Computed values

Q: What does HSE06 hybrid DFT give for NaAlO2 (100) (space group Pna21) (outermost layer O, subsurface NaAl, from the bulk band edges)?
A: The CBM depth below vacuum is 1.47 eV.

Task: estimate the HSE06 hybrid DFT result for a configurationally random alloy of CuIn0.5Al0.5Se2 (space group I-42d).
Answer: computed Eg (with SOC) 1.35 eV and computed bandgap bowing coefficient b 0.55 eV

Q: What does r²SCAN with HSE06 band edges give for P on S's site in Al2S3 (space group I41/amd) (site 16h at 0 0.02 0.41) (remark: further charges may be stable)?
A: The ε(0/-1) − Ev is 0.68 eV and the Ec − ε(0/-1) is 1.91 eV.

Task: estimate the r2SCAN meta-GGA result for the (010) surface of BaGe (space group Cmcm) (ending in Ba over Ge).
Answer: work function 1.63 eV

Q: What does r²SCAN+rVV10 with HSE06 band edges give for V_Mo in WMo3Se8 (space group P-6m2) (2h site at (1/3, 2/3, 0.25)) (remark: further charges may be stable)?
A: The number of unpaired electrons in the -1 charge state is 3 and the number of unpaired electrons in the -2 charge state is 0.00.

Task: estimate the HSE06 hybrid DFT result for Sb_Si-N_i in diamond cubic Si.
Answer: binding energy of the complex for Sb_Si^{•} + N_i^{•} ⇌ (Sb_Si–N_i)^{••} (energy cost of separating the pair) 0.00 eV, binding energy of the complex for Sb_Si^{•} + N_i^{×} ⇌ (Sb_Si–N_i)^{•} (energy cost of separating the pair) 0.32 eV and binding energy of the complex for Sb_Si^{•} + N_i′ ⇌ (Sb_Si–N_i)^{×} (energy cost of separating the pair) 0.79 eV

Task: estimate the r²SCAN+rVV10 result for the (101) surface of Hg4TeSe2S (space group I-42m) (ending in half a plane of Se over Hg).
Answer: averaged surface energy E_surf 0.36 J/m2 and mean tensile surface stress τ (in-plane average) 0.2 N/m

Q: What does HSE06 hybrid DFT give for Ge3Te2Se (10-10) (space group P3m1) (outermost layer GeTe, subsurface GeTe, from the bulk band edges)?
A: The CBM depth below vacuum is 3.97 eV.

Q: What does HSE06 hybrid DFT give for Sn_As in SbAsSe3 (space group Pnma) (remark: further charges may be stable)?
A: The ε(+1/-1) − Ev is 0.77 eV and the Ec − ε(+1/-1) is 0.16 eV.

Task: estimate the r2SCAN meta-GGA result for Eu3NbO6 (010) (space group P21/c) (outermost layer O, subsurface O and EuO).
Answer: surface energy σ 0.99 J/m2

Task: estimate the PBE0 result for C_O-V_O in monoclinic HfO2.
Answer: binding energy of the complex for C_O^{••} + V_O^{••} ⇌ (C_O–V_O)^{••••} (energy cost of separating the pair) 0.23 eV, binding energy of the complex for C_O′′ + V_O^{••} ⇌ (C_O–V_O)^{×} (energy cost of separating the pair) 2.01 eV, binding energy of the complex for C_O′′ + V_O^{•} ⇌ (C_O–V_O)′ (energy cost of separating the pair) 1.10 eV and binding energy of the complex for C_O′′ + V_O^{×} ⇌ (C_O–V_O)′′ (energy cost of separating the pair) 0.28 eV

Task: estimate the r²SCAN with HSE06 band edges result for Sb_Ge in Y3CuGeSe7 (space group P63).
Answer: number of unpaired electrons in the +1 charge state 0.00, number of unpaired electrons in the 0 charge state 1 and number of unpaired electrons in the -1 charge state 0.00

Q: What does r²SCAN with HSE06 band edges give for V_Zn in Sr2Zn2O2SeS (space group P3m1) (position 1c, fractional coordinates 2/3, 1/3, 0.26, growth conditions minimizing the defect's E_f)?
A: The E_form (EF at midgap) is 2.01 eV.

Q: What does r²SCAN+rVV10 give for Cu2ZnSnTeSe3 (001) (space group Cm) (outermost layer a half layer of Cu, subsurface TeSe and, on the other side, outermost layer a half layer of Cu, subsurface 2 Se)?
A: The averaged surface energy E_surf is 0.46 J/m2 and the mean tensile surface stress τ (in-plane average) is 0.1 N/m.

Task: estimate the HSE06 hybrid DFT result for KPrS2 (0001) (space group R-3m) (outermost layer a half layer of K, subsurface S, from the bulk band edges) (remark: 4f levels left out).
Answer: CBM depth below vacuum -0.20 eV

Q: What does r²SCAN with HSE06 band edges give for Cl_O in BiMg2O2(PO4) (space group Pnma) (defect on 8d at 0.0, 0.5, 0.83, under the growth conditions where it forms most easily)?
A: The E_form (EF at midgap) is 2.43 eV.

Task: estimate the r²SCAN+U result for AgMnPO4 (011) (space group P-1) (outermost layer 2 O, subsurface 2 O and Ag2MnP2).
Answer: m_loc of the uppermost Mn sites 4.18 μ_B

Q: What does r²SCAN with HSE06 band edges give for Al_Hf in Ca2HfO4 (space group Pbam)?
A: The ε(0/-1) − Ev is 1.25 eV and the Ec − ε(0/-1) is 4.21 eV.

Task: estimate the r2SCAN meta-GGA result for FeGa (10-11) (space group R-3m) (outermost layer 2 Ga, subsurface FeGa2).
Answer: work function 4.47 eV

Q: What does r²SCAN+rVV10 give for SnAsSe4 (space group C2/m)?
A: The repeat distance per layer in the bulk is 6.14 angstrom and the shortest interlayer contact is 3.64 angstrom.

Q: What does r2SCAN meta-GGA give for Ca3Ni2O7 (110) (space group Cmc21) (outermost layer O (out of CaO), subsurface Ca (out of CaO) and O)?
A: The surface energy σ is 1.29 J/m2.

Task: estimate the r2SCAN meta-GGA result for LaNi2Ge2 (103) (space group I4/mmm) (outermost layer Ni, subsurface Ge).
Answer: work function 3.81 eV

Q: What does HSE06 hybrid DFT give for Ta vacancy in Ta2Pd3Se8 (space group Pbam)?
A: The ε(+1/0) − Ev is 0.64 eV, the Ec − ε(+1/0) is 0.60 eV, the ε(0/-1) − Ev is 0.81 eV and the Ec − ε(0/-1) is 0.43 eV.

Task: estimate the r2SCAN meta-GGA result for sulvanite Cu3NbS4 (100) (outermost layer a half layer of Cu, subsurface 2 S, from the bulk band edges).
Answer: CBM depth below vacuum 2.96 eV